Relaxed structures from a DFT study of the reaction CCTBA → CO* + C11H10Co2O5* (dissociative adsorption) on bare Cu(111)

They can include metastable forms and reference structures, such as a clean host or a free molecule. Learned potentials proposed many of the starting structures, and made any amorphous part.

A slab (C12Co2Cu64H10O6), relaxed in r2SCAN+rVV10 with the first 32 atoms held:
94
Lattice="10.07 0 0 -5.035 8.7209 0 0 0 27.5" pbc="T T F"
Cu 0 1.454 6
Cu 2.518 1.454 6
Cu 5.035 1.454 6
Cu 7.553 1.454 6
Cu -1.259 3.634 6
Cu 1.259 3.634 6
Cu 3.776 3.634 6
Cu 6.294 3.634 6
Cu -2.517 5.814 6
Cu 0 5.814 6
Cu 2.517 5.814 6
Cu 5.035 5.814 6
Cu -3.776 7.994 6
Cu -1.259 7.994 6
Cu 1.259 7.994 6
Cu 3.776 7.994 6
Cu 1.259 0.727 8.055
Cu 3.776 0.727 8.055
Cu 6.294 0.727 8.055
Cu 8.811 0.727 8.055
Cu 0 2.907 8.055
Cu 2.517 2.907 8.055
Cu 5.035 2.907 8.055
Cu 7.552 2.907 8.055
Cu -1.259 5.087 8.055
Cu 1.259 5.087 8.055
Cu 3.776 5.087 8.055
Cu 6.294 5.087 8.055
Cu -2.518 7.267 8.055
Cu 0 7.267 8.055
Cu 2.518 7.267 8.055
Cu 5.035 7.267 8.055
Cu 2.507 0.006 10.085
Cu 5.031 0.029 10.099
Cu 7.542 0.006 10.084
Cu 1.262 2.183 10.09
Cu 3.779 2.193 10.117
Cu 6.274 2.21 10.135
Cu 8.802 2.185 10.076
Cu -0.01 4.367 10.084
Cu 2.533 4.35 10.103
Cu 7.516 4.362 10.135
Cu -1.286 6.529 10.099
Cu 1.243 6.549 10.086
Cu 3.793 6.532 10.103
Cu 6.284 6.531 10.116
Cu 5.034 8.716 10.09
Cu 5.031 4.363 10.175
Cu 2.504 1.441 12.132
Cu 0.005 1.451 12.116
Cu 7.579 1.463 12.089
Cu -1.254 3.606 12.088
Cu 1.232 3.622 12.092
Cu 0.009 5.816 12.104
Cu 2.493 5.828 12.068
Cu -3.772 8.012 12.132
Cu -1.28 8.006 12.063
Cu 1.261 7.985 12.104
Cu 3.772 8.023 12.092
Cu 5.041 1.46 12.198
Cu 3.74 3.634 12.231
Cu -2.52 5.805 12.197
Cu 5.017 5.845 12.231
Cu 6.292 3.635 12.333
C 5.548 1.055 14.107
C -1.915 5.566 14.105
C 3.164 3.639 14.161
C 4.728 6.345 14.161
Co 4.697 2.63 14.435
Co 6.367 5.518 14.434
O 6.036 0.049 14.479
O -0.799 5.645 14.476
H 8.208 1.501 14.711
H -0.973 3.036 14.711
O 2.233 4.131 14.673
O 3.838 6.908 14.673
C 8.599 2.3 15.347
C 6.397 3.575 15.358
C 5.281 4.218 15.559
C 3.857 1.831 15.745
C -3.428 6.644 15.745
H -0.712 1.86 15.999
C 7.495 2.939 16.186
H 4.635 4.593 16.339
H 6.456 1.034 16.544
H -1.44 4.788 16.543
O 3.307 1.342 16.622
O -3.278 7.363 16.622
C 6.859 1.876 17.101
C -1.97 4.02 17.101
H 6.065 2.315 17.709
H 7.325 4.49 17.709
H 7.629 1.492 17.773
H -1.252 3.543 17.772

A slab (C12Co2Cu64H10O6), relaxed in r2SCAN+rVV10 with the first 32 atoms held:
94
Lattice="10.07 0 0 -5.035 8.7209 0 0 0 27.5" pbc="T T F"
Cu 0 1.454 6
Cu 2.518 1.454 6
Cu 5.035 1.454 6
Cu 7.553 1.454 6
Cu -1.259 3.634 6
Cu 1.259 3.634 6
Cu 3.776 3.634 6
Cu 6.294 3.634 6
Cu -2.517 5.814 6
Cu 0 5.814 6
Cu 2.517 5.814 6
Cu 5.035 5.814 6
Cu -3.776 7.994 6
Cu -1.259 7.994 6
Cu 1.259 7.994 6
Cu 3.776 7.994 6
Cu 1.259 0.727 8.055
Cu 3.776 0.727 8.055
Cu 6.294 0.727 8.055
Cu 8.811 0.727 8.055
Cu 0 2.907 8.055
Cu 2.517 2.907 8.055
Cu 5.035 2.907 8.055
Cu 7.552 2.907 8.055
Cu -1.259 5.087 8.055
Cu 1.259 5.087 8.055
Cu 3.776 5.087 8.055
Cu 6.294 5.087 8.055
Cu -2.518 7.267 8.055
Cu 0 7.267 8.055
Cu 2.518 7.267 8.055
Cu 5.035 7.267 8.055
Cu 2.508 0.035 10.107
Cu 5.021 0.017 10.093
Cu 10.067 0.003 10.071
Cu -1.263 2.191 10.079
Cu 1.271 2.179 10.107
Cu 6.276 2.192 10.129
Cu 2.539 4.348 10.135
Cu 0.002 4.36 10.083
Cu 7.531 4.365 10.095
Cu 1.26 6.541 10.085
Cu 3.784 6.53 10.109
Cu 6.259 6.531 10.106
Cu -1.279 6.554 10.071
Cu 2.506 8.719 10.081
Cu 3.783 2.194 10.161
Cu 5.029 4.349 10.159
Cu -0.017 1.429 12.093
Cu 7.592 1.434 12.089
Cu -1.246 3.632 12.087
Cu 1.214 3.643 12.114
Cu -0.035 5.832 12.06
Cu 2.483 5.845 12.115
Cu -2.543 5.859 12.094
Cu -3.801 8.006 12.129
Cu -1.311 7.997 12.095
Cu 1.268 7.985 12.091
Cu 3.79 8.018 12.094
Cu 5.076 1.422 12.201
Cu 6.347 3.618 12.214
Cu 2.489 1.466 12.257
Cu 3.775 3.637 12.324
Cu 5.015 5.829 12.255
C 3.794 5.297 13.81
C 2.292 2.687 13.862
C 5.127 0.548 14.001
C 7.084 4.02 14.051
Co 3.961 1.932 14.432
O 1.383 3.216 14.425
Co 5.295 4.272 14.441
O 2.878 5.824 14.376
O 0.613 8.297 14.421
O -1.887 4.086 14.466
C 3.036 0.878 15.468
C 5.644 5.622 15.489
H 7.303 0.593 15.568
H 8.169 2.135 15.607
C 5.327 2.701 15.718
C 4.171 3.359 15.736
O 2.417 0.236 16.182
C 7.544 1.456 16.182
O 5.81 6.487 16.217
H 3.42 3.786 16.386
C 6.294 2.145 16.738
H 5.233 0.258 17.01
H 8.142 1.099 17.025
H 7.32 4.046 17.052
C 5.514 1.134 17.596
C 6.731 3.326 17.622
H 4.611 1.581 18.018
H 5.87 3.838 18.057
H 6.15 0.798 18.417
H 7.357 2.951 18.435

A slab (C12Co2Cu64H10O6), relaxed in r2SCAN+rVV10 with the first 32 atoms held:
94
Lattice="10.07 0 0 -5.035 8.7209 0 0 0 27.5" pbc="T T F"
Cu 0 1.454 6
Cu 2.518 1.454 6
Cu 5.035 1.454 6
Cu 7.553 1.454 6
Cu -1.259 3.634 6
Cu 1.259 3.634 6
Cu 3.776 3.634 6
Cu 6.294 3.634 6
Cu -2.517 5.814 6
Cu 0 5.814 6
Cu 2.517 5.814 6
Cu 5.035 5.814 6
Cu -3.776 7.994 6
Cu -1.259 7.994 6
Cu 1.259 7.994 6
Cu 3.776 7.994 6
Cu 1.259 0.727 8.055
Cu 3.776 0.727 8.055
Cu 6.294 0.727 8.055
Cu 8.811 0.727 8.055
Cu 0 2.907 8.055
Cu 2.517 2.907 8.055
Cu 5.035 2.907 8.055
Cu 7.552 2.907 8.055
Cu -1.259 5.087 8.055
Cu 1.259 5.087 8.055
Cu 3.776 5.087 8.055
Cu 6.294 5.087 8.055
Cu -2.518 7.267 8.055
Cu 0 7.267 8.055
Cu 2.518 7.267 8.055
Cu 5.035 7.267 8.055
Cu 2.508 0.035 10.106
Cu 5.02 0.017 10.093
Cu 10.067 0.002 10.07
Cu -1.263 2.192 10.08
Cu 1.271 2.179 10.108
Cu 6.276 2.191 10.127
Cu 2.538 4.348 10.136
Cu 0.001 4.359 10.084
Cu 7.531 4.365 10.094
Cu 1.26 6.541 10.085
Cu 3.783 6.53 10.108
Cu 6.259 6.531 10.106
Cu -1.279 6.553 10.071
Cu 2.505 8.718 10.08
Cu 3.782 2.194 10.161
Cu 5.027 4.348 10.158
Cu -0.016 1.428 12.094
Cu 7.591 1.431 12.086
Cu -1.245 3.632 12.09
Cu 1.213 3.644 12.116
Cu -0.035 5.832 12.06
Cu 2.483 5.845 12.116
Cu -2.543 5.86 12.093
Cu -3.801 8.006 12.128
Cu -1.311 7.996 12.094
Cu 1.267 7.984 12.091
Cu 3.791 8.017 12.093
Cu 5.076 1.422 12.202
Cu 6.346 3.616 12.206
Cu 2.491 1.462 12.255
Cu 3.77 3.636 12.333
Cu 5.015 5.828 12.252
C 2.314 2.716 13.842
C 3.808 5.31 13.816
C 5.119 0.553 14.011
C 7.098 3.999 14.037
Co 3.97 1.947 14.436
O 1.401 3.246 14.404
Co 5.313 4.278 14.432
O 2.897 5.84 14.386
O 0.599 8.295 14.422
O -1.87 4.042 14.451
H 7.981 1.886 15.303
C 3.025 0.919 15.483
C 5.69 5.629 15.47
C 5.34 2.708 15.715
C 4.191 3.376 15.738
H 7.219 0.382 15.824
C 7.511 1.379 16.143
O 2.397 0.301 16.21
O 5.877 6.495 16.192
H 3.445 3.808 16.392
C 6.325 2.162 16.721
H 8.27 1.266 16.921
H 7.478 4.01 16.908
H 5.155 0.367 17.128
C 6.853 3.364 17.525
C 5.541 1.234 17.665
H 6.033 3.955 17.939
H 4.708 1.758 18.138
H 6.212 0.872 18.447
H 7.464 2.997 18.352

A slab (C12Co2Cu64H10O6), relaxed in r2SCAN+rVV10 with the first 32 atoms held:
94
Lattice="10.07 0 0 -5.035 8.7209 0 0 0 27.5" pbc="T T F"
Cu 0 1.454 6
Cu 2.518 1.454 6
Cu 5.035 1.454 6
Cu 7.552 1.454 6
Cu -1.259 3.634 6
Cu 1.259 3.634 6
Cu 3.776 3.634 6
Cu 6.294 3.634 6
Cu -2.518 5.814 6
Cu 0 5.814 6
Cu 2.518 5.814 6
Cu 5.035 5.814 6
Cu -3.776 7.994 6
Cu -1.259 7.994 6
Cu 1.259 7.994 6
Cu 3.776 7.994 6
Cu 1.259 0.727 8.056
Cu 3.776 0.727 8.056
Cu 6.294 0.727 8.056
Cu 8.811 0.727 8.056
Cu 0 2.907 8.056
Cu 2.518 2.907 8.056
Cu 5.035 2.907 8.056
Cu 7.552 2.907 8.056
Cu -1.259 5.087 8.056
Cu 1.259 5.087 8.056
Cu 3.776 5.087 8.056
Cu 6.294 5.087 8.056
Cu -2.518 7.267 8.056
Cu 0 7.267 8.056
Cu 2.518 7.267 8.056
Cu 5.035 7.267 8.056
Cu 2.509 0.004 10.102
Cu 5.026 0.004 10.101
Cu 7.544 0.004 10.101
Cu 10.063 0.004 10.1
Cu 1.25 2.185 10.1
Cu 3.766 2.185 10.099
Cu 6.285 2.184 10.1
Cu 8.804 2.185 10.103
Cu -0.008 4.366 10.103
Cu 2.509 4.367 10.098
Cu 5.026 4.367 10.101
Cu 7.546 4.367 10.1
Cu -1.267 6.546 10.1
Cu 1.251 6.545 10.098
Cu 3.769 6.545 10.103
Cu 6.284 6.546 10.102
Cu -0.009 1.457 12.137
Cu 2.504 1.458 12.138
Cu 5.021 1.46 12.13
Cu 7.542 1.46 12.136
Cu -1.27 3.641 12.138
Cu 1.252 3.639 12.134
Cu 3.763 3.641 12.131
Cu 6.285 3.641 12.13
Cu -2.527 5.822 12.137
Cu -0.01 5.825 12.136
Cu 2.505 5.821 12.136
Cu 5.026 5.82 12.144
Cu -3.786 8 12.142
Cu -1.271 7.999 12.142
Cu 1.247 7.998 12.134
Cu 3.768 8 12.135
H 7.476 1.645 14.826
H 5.146 2.616 14.788
H 6.762 0.03 14.915
H 4.433 1.006 14.94
O -0.749 3.903 15.072
O 4.932 5.45 15.219
C 7.118 0.873 15.516
C 4.818 1.859 15.508
C -1.65 4.105 15.749
C 5.787 5.01 15.84
H 7.964 0.528 16.113
H 3.999 2.274 16.1
C 5.986 1.402 16.394
H 0.055 8.187 16.718
Co 7.066 4.396 16.866
C 6.428 2.566 17.23
C 5.496 0.281 17.323
O 0.151 1.781 17.431
C -2.629 5.932 17.693
C -0.805 2.199 17.895
H 1.279 8.602 17.923
H 4.709 0.634 17.992
C 5.982 3.43 18.155
O -2.408 6.916 18.229
Co 7.776 2.853 18.629
H 5.108 3.689 18.73
C 7.376 1.569 19.75
C -1.76 4.068 19.824
O 7.12 0.752 20.506
O -1.437 4.845 20.595

A slab (C12Co2Cu64H10O6), relaxed in r2SCAN+rVV10 with the first 32 atoms held:
94
Lattice="10.07 0 0 -5.035 8.7209 0 0 0 27.5" pbc="T T F"
Cu 0 1.454 6
Cu 2.518 1.454 6
Cu 5.035 1.454 6
Cu 7.553 1.454 6
Cu -1.259 3.634 6
Cu 1.259 3.634 6
Cu 3.776 3.634 6
Cu 6.294 3.634 6
Cu -2.517 5.814 6
Cu 0 5.814 6
Cu 2.517 5.814 6
Cu 5.035 5.814 6
Cu -3.776 7.994 6
Cu -1.259 7.994 6
Cu 1.259 7.994 6
Cu 3.776 7.994 6
Cu 1.259 0.727 8.055
Cu 3.776 0.727 8.055
Cu 6.294 0.727 8.055
Cu 8.811 0.727 8.055
Cu 0 2.907 8.055
Cu 2.517 2.907 8.055
Cu 5.035 2.907 8.055
Cu 7.552 2.907 8.055
Cu -1.259 5.087 8.055
Cu 1.259 5.087 8.055
Cu 3.776 5.087 8.055
Cu 6.294 5.087 8.055
Cu -2.518 7.267 8.055
Cu 0 7.267 8.055
Cu 2.518 7.267 8.055
Cu 5.035 7.267 8.055
Cu 5.029 0.031 10.098
Cu 7.545 0.016 10.088
Cu 1.258 2.2 10.099
Cu 3.784 2.188 10.117
Cu 6.284 2.203 10.105
Cu 8.8 2.186 10.089
Cu 2.537 4.343 10.11
Cu -0.003 4.367 10.074
Cu 5.024 4.37 10.143
Cu 7.538 4.377 10.11
Cu -1.27 6.521 10.129
Cu 1.252 6.546 10.069
Cu 3.777 6.524 10.13
Cu 6.282 6.52 10.143
Cu -2.529 8.715 10.081
Cu 5.035 8.714 10.086
Cu -0.012 1.45 12.121
Cu 2.487 1.429 12.104
Cu 7.554 1.484 12.128
Cu -1.252 3.623 12.096
Cu 6.326 3.686 12.148
Cu 2.487 5.811 12.131
Cu -3.788 8.01 12.125
Cu -1.27 8.022 12.077
Cu 1.256 7.998 12.078
Cu 3.758 8.033 12.095
Cu 5.064 1.458 12.199
Cu 1.235 3.613 12.157
Cu 0.008 5.816 12.152
Cu 3.759 3.592 12.252
Cu -2.518 5.826 12.268
Cu 4.985 5.822 12.28
C 1.297 5.044 13.558
Co 5.276 2.966 14.244
C -2.109 5.957 14.249
C 4.564 6.311 14.19
C 5.784 1.289 14.272
C 3.55 2.757 14.506
Co 6.205 5.5 14.532
O 6.037 0.236 14.71
H -0.879 3.382 14.723
O 1.322 5.063 14.723
O -1.135 6.403 14.717
O 3.678 6.886 14.692
H 8.513 1.747 14.836
O 2.559 2.464 15.025
C -1.219 2.609 15.42
C 6.554 3.625 15.529
C 5.35 4.14 15.744
C -3.766 6.603 15.879
H -0.355 2.298 16.013
C 7.738 3.137 16.32
H 4.656 4.381 16.535
H -1.351 5.075 16.63
H 6.85 1.162 16.691
O -3.733 7.322 16.766
C 7.235 2.013 17.248
C -1.797 4.271 17.209
H -2.593 4.68 17.835
H 8.069 1.669 17.862
H 6.45 2.384 17.91
H -1.024 3.867 17.866

A slab (C12Co2Cu64H10O6), relaxed in r2SCAN+rVV10 with the first 32 atoms held:
94
Lattice="10.07 0 0 -5.035 8.7209 0 0 0 27.5" pbc="T T F"
Cu 0 1.454 6
Cu 2.518 1.454 6
Cu 5.035 1.454 6
Cu 7.553 1.454 6
Cu -1.259 3.634 6
Cu 1.259 3.634 6
Cu 3.776 3.634 6
Cu 6.294 3.634 6
Cu -2.517 5.814 6
Cu 0 5.814 6
Cu 2.517 5.814 6
Cu 5.035 5.814 6
Cu -3.776 7.994 6
Cu -1.259 7.994 6
Cu 1.259 7.994 6
Cu 3.776 7.994 6
Cu 1.259 0.727 8.055
Cu 3.776 0.727 8.055
Cu 6.294 0.727 8.055
Cu 8.811 0.727 8.055
Cu 0 2.907 8.055
Cu 2.517 2.907 8.055
Cu 5.035 2.907 8.055
Cu 7.552 2.907 8.055
Cu -1.259 5.087 8.055
Cu 1.259 5.087 8.055
Cu 3.776 5.087 8.055
Cu 6.294 5.087 8.055
Cu -2.518 7.267 8.055
Cu 0 7.267 8.055
Cu 2.518 7.267 8.055
Cu 5.035 7.267 8.055
Cu 1.254 6.555 10.025
Cu 5.041 0.025 10.133
Cu 1.258 2.183 10.073
Cu 3.784 2.193 10.116
Cu 6.276 2.203 10.134
Cu 8.798 2.183 10.093
Cu -0.009 4.383 10.088
Cu 2.52 4.372 10.103
Cu 7.527 4.36 10.123
Cu -1.278 6.531 10.12
Cu 3.783 6.53 10.136
Cu 6.282 6.518 10.136
Cu -2.52 8.719 10.079
Cu 2.502 8.718 10.103
Cu 5.034 8.711 10.079
Cu 5.03 4.367 10.152
Cu 0.005 1.438 12.105
Cu 2.49 1.433 12.09
Cu 7.558 1.448 12.13
Cu -1.238 3.595 12.091
Cu 1.23 3.606 12.07
Cu 0.015 5.848 12.113
Cu 2.485 5.832 12.13
Cu -3.769 8.004 12.116
Cu -1.289 8.007 12.103
Cu 3.785 8.029 12.11
Cu 6.293 3.641 12.232
Cu 3.697 3.652 12.186
Cu -2.501 5.81 12.239
Cu 1.262 8.014 12.166
Cu 5.038 1.462 12.263
Cu 5.01 5.835 12.291
C 1.254 6.576 13.56
C -2.088 4.7 14.012
C 4.876 6.412 14.238
Co 4.837 3.059 14.257
O -1.018 4.318 14.342
C 4.771 1.309 14.391
C 3.113 3.425 14.352
Co 6.325 5.254 14.45
O 1.238 6.523 14.723
O 2.065 3.562 14.834
O 4.154 7.153 14.778
O 4.568 0.291 14.923
H 8.583 2.072 14.953
H 7.306 0.865 15.181
C 6.146 3.378 15.598
C -3.094 6.367 15.64
C 7.94 1.592 15.693
C 5.15 4.244 15.723
H 8.582 1.04 16.382
O -2.695 7.088 16.43
C 7.1 2.609 16.469
H 4.521 4.71 16.468
H -1.386 4.121 16.614
H 5.539 1.156 16.989
C 7.997 3.576 17.258
C 6.211 1.855 17.483
H 7.391 4.292 17.817
H -1.479 3.003 17.972
H 5.62 2.555 18.076
H 6.858 1.29 18.157

A slab (C12Co2Cu64H10O6), relaxed in r2SCAN+rVV10 with the first 32 atoms held:
94
Lattice="10.07 0 0 -5.035 8.7209 0 0 0 27.5" pbc="T T F"
Cu 0 1.454 6
Cu 2.518 1.454 6
Cu 5.035 1.454 6
Cu 7.553 1.454 6
Cu -1.259 3.634 6
Cu 1.259 3.634 6
Cu 3.776 3.634 6
Cu 6.294 3.634 6
Cu -2.517 5.814 6
Cu 0 5.814 6
Cu 2.517 5.814 6
Cu 5.035 5.814 6
Cu -3.776 7.994 6
Cu -1.259 7.994 6
Cu 1.259 7.994 6
Cu 3.776 7.994 6
Cu 1.259 0.727 8.055
Cu 3.776 0.727 8.055
Cu 6.294 0.727 8.055
Cu 8.811 0.727 8.055
Cu 0 2.907 8.055
Cu 2.517 2.907 8.055
Cu 5.035 2.907 8.055
Cu 7.552 2.907 8.055
Cu -1.259 5.087 8.055
Cu 1.259 5.087 8.055
Cu 3.776 5.087 8.055
Cu 6.294 5.087 8.055
Cu -2.518 7.267 8.055
Cu 0 7.267 8.055
Cu 2.518 7.267 8.055
Cu 5.035 7.267 8.055
Cu 1.255 6.555 10.025
Cu 5.04 0.025 10.132
Cu 1.258 2.183 10.073
Cu 3.784 2.193 10.116
Cu 6.276 2.203 10.133
Cu 8.798 2.183 10.093
Cu -0.008 4.384 10.088
Cu 2.52 4.372 10.103
Cu 7.527 4.36 10.124
Cu -1.277 6.531 10.12
Cu 3.783 6.53 10.137
Cu 6.282 6.519 10.136
Cu -2.52 8.719 10.079
Cu 2.502 8.718 10.103
Cu 5.035 8.711 10.079
Cu 5.03 4.367 10.152
Cu 0.005 1.438 12.105
Cu 2.49 1.433 12.09
Cu 7.558 1.448 12.129
Cu -1.239 3.595 12.092
Cu 1.23 3.606 12.07
Cu 0.015 5.848 12.114
Cu 2.485 5.832 12.132
Cu -3.769 8.004 12.116
Cu -1.289 8.007 12.103
Cu 3.785 8.029 12.109
Cu 6.293 3.641 12.233
Cu 3.697 3.652 12.186
Cu -2.501 5.809 12.238
Cu 1.263 8.014 12.164
Cu 5.037 1.462 12.262
Cu 5.011 5.835 12.292
C 1.257 6.573 13.56
C -2.088 4.696 14.01
C 4.875 6.405 14.239
Co 4.837 3.055 14.257
O -1.017 4.316 14.338
C 4.77 1.306 14.393
C 3.114 3.426 14.353
Co 6.325 5.247 14.451
O 1.238 6.528 14.723
O 2.067 3.568 14.835
O 4.153 7.145 14.781
O 4.568 0.288 14.924
H 8.58 2.068 14.943
H 7.306 0.859 15.175
C 6.148 3.374 15.598
C -3.095 6.362 15.639
C 7.941 1.587 15.685
C 5.152 4.239 15.726
H 8.587 1.035 16.37
O -2.695 7.086 16.426
C 7.104 2.602 16.465
H 4.525 4.704 16.472
H -1.38 4.111 16.61
H 5.542 1.149 16.986
C 8.002 3.567 17.254
C 6.217 1.846 17.479
H 7.399 4.284 17.815
H -1.473 2.993 17.967
H 5.628 2.545 18.076
H 6.865 1.279 18.151

A slab (C12Co2Cu64H10O6), relaxed in r2SCAN+rVV10 with the first 32 atoms held:
94
Lattice="10.07 0 0 -5.035 8.7209 0 0 0 27.5" pbc="T T F"
Cu 0 1.454 6
Cu 2.518 1.454 6
Cu 5.035 1.454 6
Cu 7.552 1.454 6
Cu -1.259 3.634 6
Cu 1.259 3.634 6
Cu 3.776 3.634 6
Cu 6.294 3.634 6
Cu -2.518 5.814 6
Cu 0 5.814 6
Cu 2.518 5.814 6
Cu 5.035 5.814 6
Cu -3.776 7.994 6
Cu -1.259 7.994 6
Cu 1.259 7.994 6
Cu 3.776 7.994 6
Cu 1.259 0.727 8.056
Cu 3.776 0.727 8.056
Cu 6.294 0.727 8.056
Cu 8.811 0.727 8.056
Cu 0 2.907 8.056
Cu 2.518 2.907 8.056
Cu 5.035 2.907 8.056
Cu 7.552 2.907 8.056
Cu -1.259 5.087 8.056
Cu 1.259 5.087 8.056
Cu 3.776 5.087 8.056
Cu 6.294 5.087 8.056
Cu -2.518 7.267 8.056
Cu 0 7.267 8.056
Cu 2.518 7.267 8.056
Cu 5.035 7.267 8.056
Cu -0.01 0.029 10.113
Cu 2.51 0 10.081
Cu 7.547 0.023 10.104
Cu 1.239 2.195 10.133
Cu 3.767 2.2 10.103
Cu 6.302 2.185 10.111
Cu 8.806 2.178 10.114
Cu -2.512 4.369 10.102
Cu 0 4.367 10.125
Cu 2.506 4.364 10.055
Cu 5.029 4.362 10.11
Cu -3.766 6.537 10.098
Cu -1.263 6.525 10.118
Cu 1.242 6.512 10.135
Cu 3.762 6.545 10.095
Cu -0.003 8.72 10.084
Cu 2.525 1.436 12.11
Cu 5.01 1.448 12.111
Cu -1.266 3.613 12.117
Cu 6.293 3.658 12.139
Cu 5.025 5.837 12.106
Cu -3.79 8.011 12.09
Cu -1.268 8.011 12.088
Cu 1.247 7.983 12.086
Cu 3.768 7.997 12.121
Cu 7.533 1.449 12.21
Cu 3.796 3.63 12.169
Cu 1.274 3.663 12.171
Cu -2.564 5.83 12.207
Cu 2.534 5.833 12.178
Cu -0.002 1.464 12.257
Cu -0.02 5.821 12.271
C 2.678 4.392 13.587
C 6.946 1.627 14.144
C 0.456 1.795 14.192
Co -1.436 4.902 14.225
C -2.693 6.131 14.341
Co 8.697 2.125 14.412
C -0.059 5.987 14.445
O 5.926 1.261 14.589
O 1.463 1.61 14.752
O 2.594 4.382 14.751
O -3.336 6.971 14.832
O 0.656 6.681 15.04
H 5.184 3.288 15.46
C -0.771 3.69 15.543
C 8.784 0.834 15.603
C -2.092 3.77 15.631
H 5.431 5.031 15.622
C 5.502 4.076 16.14
H 0.118 3.678 16.157
O 3.84 8.692 16.344
C 6.908 3.829 16.69
H 6.572 1.682 16.948
H 4.79 4.1 16.968
H -2.725 5.944 17.063
C 6.921 2.539 17.523
C -2.76 5.002 17.608
H 7.921 2.329 17.908
H -1.784 4.823 18.062
H 6.249 2.663 18.375
H 6.568 5.095 18.404
